Calculated properties

| compound | space group | case | method | remark | result |
|---|---|---|---|---|---|
| amorphous phase of In-Ga-Zn-O with 2:1:3 cation stoichiometry | - | In atom (neighbours O at 2.01, 2.09, 2.09 and 2.11 Å; nearest metal In at 3.11 Å; 2.25 Å from the defect) at an O vacancy (charge +2; the missing O was bonded to 2 In and 2 Zn; nearest metals Zn at 2.1 Å, In at 2.3 Å, In at 2.3 Å, Zn at 2.4 Å and Zn at 3.5 Å) | r2SCAN ΔSCF | not checked against measurements; a learned potential made the glass; without the cell's charged background, about 0.2 eV higher per unit of positive charge | core-level In 3d binding-energy shift (relative to its element's mean in the defect-free film) 0.53 eV |
| amorphous phase of In-Ga-Zn-O with 3:1:1 cation stoichiometry | - | In atom (neighbours O at 2.07, 2.08 and 2.09 Å; H at 1.71 Å; nearest metal Zn at 3.05 Å; 1.71 Å from the defect) at an O vacancy holding one H (charge -1; as H on metal; the missing O was bonded to 3 In and 1 Ga; nearest metals Ga at 1.6 Å, In at 1.8 Å, In at 2.3 Å, In at 2.7 Å and In at 3.4 Å) | HSE06 ΔSCF on r2SCAN geometries | not checked against measurements; a learned potential made the glass; metals trap two of the electrons, and in HSE06 such forms are almost never as stable as charge +1; without the cell's charged background, about 0.2 eV higher per unit of positive charge | core-level In 3d binding-energy shift (relative to its element's mean in the defect-free film) -0.10 eV |
| zinc-blende InP | F-43m | C on P's site next to Sn on In's site, charge 0, atom: In with 1 C at 2.27 Å and 3 P at 2.59 to 2.60 Å, 2.3 Å from the defect | HSE06 ΔSCF on r2SCAN geometries | such values missed their lab check, which had only other elements; one k-point can split like atoms by about 0.3 eV | core-level In 3d binding-energy shift (relative to the perfect crystal) -0.14 eV |
| amorphous phase of In-Ga-Zn-O with 3:1:2 cation stoichiometry | - | In atom (neighbours O at 2.05, 2.16, 2.23 and 2.23 Å; H at 1.87 Å; nearest metal Zn at 3.13 Å; 1.87 Å from the defect) at an O vacancy with one H 3.6 Å away (charge -1; as H on metal; the missing O was bonded to 3 In and 1 Ga; the metals nearest to the vacant site are Zn at 1.5 Å, Ga at 1.6 Å, In at 2.5 Å, Zn at 2.8 Å and Zn at 3.5 Å) | r2SCAN ΔSCF | not checked against measurements; a learned potential made the glass; it may ionize in a larger cell; metals trap two of the electrons, and in HSE06 such forms are almost never as stable as charge +1; without the cell's charged background, about 0.2 eV higher per unit of positive charge | core-level In 3d binding-energy shift (relative to its element's mean in the defect-free film) -0.07 eV |
| amorphous phase of In-Ga-Zn-O with 4:2:3 cation stoichiometry | - | In atom (neighbours O at 2.06, 2.10, 2.11, 2.11 and 2.28 Å; nearest metal Zn at 2.99 Å; 2.26 Å from the defect) at an O vacancy (charge +2; the missing O was bonded to 4 In; nearest metals In at 2.3 Å, In at 2.5 Å, In at 2.6 Å, Zn at 3.2 Å and In at 3.4 Å) | HSE06 ΔSCF on r2SCAN geometries | not checked against measurements; a learned potential made the glass; without the cell's charged background, about 0.2 eV higher per unit of positive charge | core-level In 3d binding-energy shift (relative to its element's mean in the defect-free film) -0.07 eV |
| CuAu-I ordered In₀.₅Ga₀.₅As | - | Pd-on-Ga substitution, In and Ga in alternate (001) planes (the real alloy is mostly random), charge +1, atom: In with 4 As at 2.63 to 2.67 Å, 4.0 Å from the defect | HSE06 ΔSCF on r2SCAN geometries | such values missed their lab check, which had only other elements; one k-point can split like atoms by about 0.3 eV | core-level In 3d binding-energy shift (relative to the perfect crystal) 0.13 eV |
| amorphous oxide of In and Zn in the atomic ratio 1:3 | - | In atom (with a share of the trapped electrons; neighbours O at 2.12, 2.23, 2.26, 2.26 and 2.45 Å; nearest metal In at 3.04 Å; 2.0 Å from the defect) at an O vacancy (charge 0; the missing O was bonded to 2 In and 2 Zn; nearest metals In at 1.5 Å, In at 2.0 Å, Zn at 2.5 Å, Zn at 2.9 Å and Zn at 3.0 Å) | LAK ΔSCF on r2SCAN geometries | not checked against measurements; a learned potential made the glass; includes a lasting rearrangement of the glass | core-level In 3d binding-energy shift (relative to its element's mean in the defect-free film) -0.24 eV |
| amorphous phase of In-Ga-Zn-O with 5:1:6 cation stoichiometry | - | In atom (with a share of the trapped electrons; neighbours O at 2.13, 2.13 and 2.22 Å; nearest metal Ga at 2.95 Å; 1.57 Å from the defect) at an O vacancy (charge 0; the missing O was bonded to 2 In and 1 Ga; nearest metals In at 1.6 Å, Ga at 1.7 Å, In at 2.4 Å, Zn at 3.3 Å and In at 3.6 Å) | LAK ΔSCF on r2SCAN geometries | not checked against measurements; a learned potential made the glass; it may ionize in a larger cell | core-level In 3d binding-energy shift (relative to its element's mean in the defect-free film) -0.53 eV |
| amorphous oxide of In and Zn in the atomic ratio 1:5 | - | metal with a share of the trapped electrons at an O vacancy holding one H (charge -1; with two electrons trapped on metals) | HSE06 ΔSCF on r2SCAN geometries | not checked against measurements; a learned potential made the glass; without the cell's charged background, about 0.2 eV higher per unit of positive charge; most sites may ionize in a larger cell; some sites include a lasting rearrangement of the glass; most sites are probably less stable than at charge +1 | core-level In 3d binding-energy shift (relative to its element's mean in the defect-free film, mean over 10 sites where that is In) -0.59 eV; core-level In 3d binding-energy shift (relative to its element's mean in the defect-free film, lowest of 10 sites where that is In) -0.84 eV; core-level In 3d binding-energy shift (relative to its element's mean in the defect-free film, highest of 10 sites where that is In) -0.26 eV; core-level Zn 2p binding-energy shift (relative to its element's mean in the defect-free film, mean over 22 sites where that is Zn) 0.10 eV; core-level Zn 2p binding-energy shift (relative to its element's mean in the defect-free film, lowest of 22 sites where that is Zn) -0.54 eV; core-level Zn 2p binding-energy shift (relative to its element's mean in the defect-free film, highest of 22 sites where that is Zn) 0.75 eV |
| amorphous In-Ga-Zn oxide (In:Ga:Zn = 1:4:1) | - | In atom (neighbours O at 2.09, 2.10, 2.16, 2.17, 2.27 and 2.60 Å; nearest metal Zn at 3.08 Å), defect-free, quenched sample 4 | HSE06 ΔSCF on r2SCAN geometries | not checked against measurements; a learned potential made the glass | core-level In 3d binding-energy shift (relative to its element's mean in the defect-free film) -0.09 eV |
| In₂O₃ (amorphous) | - | In atom (neighbours O at 2.14, 2.15, 2.16, 2.18 and 2.34 Å; H at 1.96 Å; nearest metal In at 3.25 Å; 1.96 Å from the defect) at an O vacancy holding two H (charge +2; as one H on metal and a hydroxyl; the missing O was bonded to 4 In; nearest metals In at 2.1 Å, In at 2.1 Å, In at 2.4 Å, In at 2.6 Å and In at 3.5 Å) | LAK ΔSCF on r2SCAN geometries | not checked against measurements; a learned potential made the glass; without the cell's charged background, about 0.2 eV higher per unit of positive charge | core-level In 3d binding-energy shift (relative to its element's mean in the defect-free film) 0.32 eV |
| amorphous phase of In-Ga-Zn-O with 5:1:3 cation stoichiometry | - | In atom (with a share of the trapped electrons; neighbours O at 2.11, 2.19, 2.20 and 2.22 Å; nearest metal In at 2.96 Å; 1.9 Å from the defect) at an O vacancy (charge 0; the missing O was bonded to 4 In; nearest metals In at 1.8 Å, In at 1.9 Å, In at 1.9 Å, In at 3.6 Å and In at 3.7 Å) | HSE06 ΔSCF on r2SCAN geometries | not checked against measurements; a learned potential made the glass | core-level In 3d binding-energy shift (relative to its element's mean in the defect-free film) -0.13 eV |
| amorphous oxide of In and Ga in the atomic ratio 3:1 | - | In atom (with a share of the trapped electrons; neighbours O at 2.18, 2.22, 2.24 and 2.26 Å; nearest metal In at 2.94 Å; 1.61 Å from the defect) at an O vacancy (charge 0; the missing O was bonded to 3 In; nearest metals In at 1.6 Å, In at 1.8 Å, In at 2.3 Å, Ga at 3.6 Å and In at 3.8 Å) | r2SCAN ΔSCF | not checked against measurements; a learned potential made the glass | core-level In 3d binding-energy shift (relative to its element's mean in the defect-free film) -0.21 eV |
| amorphous phase of In-Ga-Zn-O with 1:2:1 cation stoichiometry | - | In atom (with a share of the trapped electrons; neighbours O at 2.13, 2.19 and 2.25 Å; nearest metal Ga at 2.88 Å; 2.83 Å from the defect) at interstitial H (charge -1; as a hydroxyl; nearest metals Ga at 2.4 Å, Ga at 2.4 Å, In at 2.8 Å, Ga at 2.9 Å and Ga at 3.0 Å) | LAK ΔSCF on r2SCAN geometries | not checked against measurements; a learned potential made the glass; it may ionize in a larger cell; metals trap two of the electrons, and in HSE06 such forms are almost never as stable as charge +1; includes a lasting rearrangement of the glass; without the cell's charged background, about 0.2 eV higher per unit of positive charge | core-level In 3d binding-energy shift (relative to its element's mean in the defect-free film) -0.91 eV |
| amorphous phase of In-Ga-Zn-O with 2:1:2 cation stoichiometry | - | In atom (with a share of the trapped electrons; neighbours O at 2.11, 2.13, 2.14 and 2.39 Å; nearest metal Ga at 3.00 Å; 1.9 Å from the defect) at an O vacancy (charge 0; the missing O was bonded to 2 In and 2 Ga; nearest metals In at 1.9 Å, Ga at 2.1 Å, Ga at 2.2 Å, In at 2.4 Å and Zn at 2.9 Å) | LAK ΔSCF on r2SCAN geometries | not checked against measurements; a learned potential made the glass; it may ionize in a larger cell | core-level In 3d binding-energy shift (relative to its element's mean in the defect-free film) -0.95 eV |
| amorphous oxide of In and Ga in the atomic ratio 2:1 | - | In atom (with a share of the trapped electrons; neighbours O at 2.18, 2.22, 2.37, 2.38 and 2.52 Å; nearest metal Ga at 2.72 Å; 3.42 Å from the defect) at an O vacancy holding one H (charge -1; as H on metal; the missing O was bonded to 2 In and 1 Ga; nearest metals Ga at 1.9 Å, In at 2.1 Å, In at 2.3 Å, In at 3.2 Å and Ga at 3.3 Å) | HSE06 ΔSCF on r2SCAN geometries | not checked against measurements; a learned potential made the glass; metals trap two of the electrons, and in HSE06 such forms are almost never as stable as charge +1; without the cell's charged background, about 0.2 eV higher per unit of positive charge | core-level In 3d binding-energy shift (relative to its element's mean in the defect-free film) -0.31 eV |